formula	space group	system	method	remark	surface energy [J/m2]
ScAlN2	P3m1, #156	(11-20) surface, 10.0 Å thin film	vdW-DF-C09	doubtful: it includes the strain energy of another functional's geometry	1.84